Q: What does DD-RSH-CAM give for MgCd3Te4 (space group R3m)?
A: The calculated electronic band gap is 2.2 eV.